Calculated properties

Mg2SSe (R-3m) | PBEsol | Hill shear modulus: 49.08 GPa | Young's modulus E in the Hill approximation: 119.9 GPa | C11: 136.7 GPa | C12: 39.13 GPa | C13: 39.42 GPa
CsK2Na2H5 (C2/m) | PET-MAD-S 1.6 (machine-learned potential) | Hill shear modulus: 8.33 GPa | Young's modulus E in the Hill approximation: 20.16 GPa | highest Γ-point phonon frequency of the simulation cell: 805.4 cm^-1 | mixing enthalpy with respect to C2/m CsK4H5 and C2/m CsNa4H5: 23.40 meV/atom | ν_H: 0.210 | longitudinal wave speed c_L in a polycrystal: 3.351 km/s
Ga2Al2TeSe5 (Cm) | MACE-MPA-0+D3(BJ) (machine-learned potential) | Hill shear modulus: 18.33 GPa | Young's modulus E in the Hill approximation: 47.38 GPa | highest Γ-point phonon frequency of the simulation cell: 311.9 cm^-1 | mixing enthalpy with respect to Cmc21 GaAlSe3 and Cmc21 GaAlTe3: 13.98 meV/atom | ν_H: 0.292
In3GaAlAs5 (Imm2) | PET-OMAD-S (machine-learned potential) | Hill shear modulus: 28.48 GPa | Young's modulus E in the Hill approximation: 73.39 GPa | ν_H: 0.288 | theoretical Vickers hardness (H_v, empirical model): 4.300 GPa | longitudinal wave speed c_L in a polycrystal: 4.285 km/s | polycrystalline transverse sound velocity: 2.337 km/s
Pd2GeSi (Pmc21) | MACE-MPA-0 (machine-learned potential) | Hill shear modulus: 49.76 GPa | Young's modulus E in the Hill approximation: 131.6 GPa | ν_H: 0.322 | longitudinal wave speed c_L in a polycrystal: 4.757 km/s | polycrystalline transverse sound velocity: 2.436 km/s | Debye temperature from elastic constants: 325.7 K
CuAu-type CuInS2 | SOGGA | Hill shear modulus: 25.62 GPa | Young's modulus E in the Hill approximation: 69.38 GPa | C11: 126.3 GPa | C12: 45.17 GPa | C13: 68.13 GPa | C33: 98.89 GPa
Cu2InAlSeS3 (P1) | PET-MAD-S 1.6 (machine-learned potential) | Hill shear modulus: 26.69 GPa | Young's modulus E in the Hill approximation: 71.14 GPa | highest Γ-point phonon frequency of the simulation cell: 412.5 cm^-1 | mixing enthalpy with respect to I-4 Cu2InAlS4 and I-4 Cu2InAlSe4: 3.681 meV/atom | ν_H: 0.333 | longitudinal wave speed c_L in a polycrystal: 4.870 km/s
ScHf2Zr2 (C2/m) | PET-OMAD-S (machine-learned potential) | Hill shear modulus: 28.11 GPa | Young's modulus E in the Hill approximation: 76.19 GPa | highest Γ-point phonon frequency of the simulation cell: 200.1 cm^-1 | mixing enthalpy with respect to I4/m ScZr4 and I4/m ScHf4: -1.831 meV/atom | ν_H: 0.355 | longitudinal wave speed c_L in a polycrystal: 3.760 km/s
InAl3AsBi3 (R3m) | PET-OMAD-S (machine-learned potential) | Hill shear modulus: 18.40 GPa | Young's modulus E in the Hill approximation: 48.31 GPa | C11: 69.11 GPa | C12: 28.51 GPa | C13: 27.78 GPa | C33: 81.64 GPa
Hf4NbVC6 (C2/m) | PET-OMat-S (machine-learned potential) | Hill shear modulus: 171.7 GPa | Young's modulus E in the Hill approximation: 417.5 GPa | ν_H: 0.216 | longitudinal wave speed c_L in a polycrystal: 6.576 km/s | polycrystalline transverse sound velocity: 3.958 km/s | Debye temperature from elastic constants: 573.3 K
HfZrZn2Cu2Al2 (P-4m2) | PET-OMAD-S (machine-learned potential) | Hill shear modulus: 30.70 GPa | Young's modulus E in the Hill approximation: 84.67 GPa | C11: 174.4 GPa | C12: 68.05 GPa | C13: 107.7 GPa | C33: 135.4 GPa
HfZrTiMnAl3 (P3m1) | SevenNet-l3i5 (machine-learned potential) | Hill shear modulus: 46.16 GPa | Young's modulus E in the Hill approximation: 122.3 GPa | highest Γ-point phonon frequency of the simulation cell: 522.1 cm^-1 | ν_H: 0.325 | longitudinal wave speed c_L in a polycrystal: 5.377 km/s | polycrystalline transverse sound velocity: 2.739 km/s
Ta2VIr3Rh3Zn3 (Imm2) | MACE-MPA-0 (machine-learned potential) | Hill shear modulus: 92.66 GPa | Young's modulus E in the Hill approximation: 246.9 GPa | highest Γ-point phonon frequency of the simulation cell: 214.3 cm^-1 | mixing enthalpy with respect to I-4m2 TaIrRhZn and I-4m2 VIrRhZn: 4.101 meV/atom | ν_H: 0.332 | longitudinal wave speed c_L in a polycrystal: 5.099 km/s
Mg2LiNi (P4/mmm) | PET-OMat-S (machine-learned potential) | Hill shear modulus: 27.37 GPa | Young's modulus E in the Hill approximation: 70.29 GPa | C11: 106.6 GPa | C12: 13.61 GPa | C13: 44.71 GPa | C33: 70.04 GPa
In4P2BiSb (P3m1) | PET-OMat-S (machine-learned potential) | Hill shear modulus: 17.28 GPa | Young's modulus E in the Hill approximation: 45.49 GPa | C11: 63.98 GPa | C12: 30.51 GPa | C13: 25.35 GPa | C33: 82.39 GPa
B5Al3P5As3 (P3m1) | PET-OMAD-S (machine-learned potential) | Hill shear modulus: 64.11 GPa | Young's modulus E in the Hill approximation: 160.8 GPa | C11: 185.6 GPa | C12: 58.85 GPa | C13: 53.47 GPa | C33: 296.6 GPa